{"formula": "Mg2HgCdSe4", "sg": "I-42m", "case": "Al on Mg's site", "xc": "r2SCAN+rVV10 with HSE06 band edges", "(1+/0) level relative to the valence band maximum [eV]": 1.96, "donor ionization energy (1+/0) [eV]": 0.02}
{"formula": "GaS", "sg": "P-6m2", "case": "F on S's site, site 2i at 2/3 1/3 0.15", "xc": "DD-RSH-CAM", "(1+/0) level relative to the valence band maximum [eV]": 1.47, "donor ionization energy (1+/0) [eV]": 1.30, "acceptor ionization energy (0/1-) [eV]": 1.69, "(0/1-) level's depth below the conduction band minimum [eV]": 1.08}
{"formula": "LaV2O6(IO3)", "sg": "Pbcm", "case": "interstitial V", "xc": "DD-RSH-CAM", "remark": "further charges may be stable", "(5+/4+) level relative to the valence band maximum [eV]": 0.79, "(5+/4+) level's depth below the conduction band minimum [eV]": 4.52, "(4+/3+) level relative to the valence band maximum [eV]": 1.74, "(4+/3+) level's depth below the conduction band minimum [eV]": 3.57, "(3+/1+) level relative to the valence band maximum [eV]": 3.01, "(3+/1+) level's depth below the conduction band minimum [eV]": 2.30}
{"formula": "X1 phase yttrium monosilicate", "case": "native O interstitial (O_i)", "xc": "HSE06 hybrid DFT", "(2+/1+) level relative to the valence band maximum [eV]": 0.57, "(2+/1+) level's depth below the conduction band minimum [eV]": 5.95, "(1+/0) level relative to the valence band maximum [eV]": 0.90, "donor ionization energy (1+/0) [eV]": 5.62, "(0/2-) level relative to the valence band maximum [eV]": 2.97, "(0/2-) level's depth below the conduction band minimum [eV]": 3.55}
{"formula": "Al4TiO8", "sg": "C2/m", "case": "O vacancy, site 4i at 0.36 0 0.54", "xc": "DD-RSH-CAM", "remark": "further charges may be stable", "(2+/1+) level relative to the valence band maximum [eV]": 4.59, "(2+/1+) level's depth below the conduction band minimum [eV]": 1.60}
{"formula": "Ruddlesden–Popper Ba3Zr2O7", "case": "Zr-site Nb (Nb_Zr)", "xc": "HSE06 hybrid DFT", "remark": "further charges may be stable", "(1+/0) level relative to the valence band maximum [eV]": 3.77, "donor ionization energy (1+/0) [eV]": 0.91, "acceptor ionization energy (0/1-) [eV]": 4.51, "(0/1-) level's depth below the conduction band minimum [eV]": 0.17}
{"formula": "Cs3ZnH5", "sg": "I4/mcm", "case": "interstitial Cs", "xc": "HSE06 hybrid DFT", "(1+/0) level relative to the valence band maximum [eV]": 3.61, "donor ionization energy (1+/0) [eV]": 0.10}
{"formula": "SnTaO3", "sg": "C2", "case": "F on O's site, site 4c at 0.15 0.63 0.34", "xc": "HSE06 hybrid DFT", "remark": "further charges may be stable", "(1+/0) level relative to the valence band maximum [eV]": 0.06, "donor ionization energy (1+/0) [eV]": 0.00}
{"formula": "wolframite-type GaTaO4", "sg": "P2/c", "case": "interstitial Ga", "xc": "r2SCAN with HSE06 band edges", "remark": "further charges may be stable", "(3+/2+) level relative to the valence band maximum [eV]": 4.20, "(3+/2+) level's depth below the conduction band minimum [eV]": 0.95}
{"formula": "Ag5(PO4)Se", "sg": "P4/nmm, #129", "case": "native Ag interstitial (Ag_i)", "xc": "HSE06 hybrid DFT", "(1+/0) level relative to the valence band maximum [eV]": 1.33, "donor ionization energy (1+/0) [eV]": 0.02}
{"formula": "Sr2RhTaO6", "sg": "I4/m, #87", "case": "Ta monovacancy (V_Ta)", "xc": "HSE06 hybrid DFT", "(4-/5-) level relative to the valence band maximum [eV]": 1.39, "(4-/5-) level's depth below the conduction band minimum [eV]": 1.63}
{"formula": "monoclinic hafnium dioxide", "case": "F–S defect pair (F_O–S_O)", "xc": "PBE0", "remark": "F_O–S_O(+7) is lower with its parts further apart; F_O–S_O(+7) may not be converged; F_O–S_O(+5) may not be converged; a level of F_O–S_O may be missing", "(7+/5+) level relative to the valence band maximum [eV]": 1.15}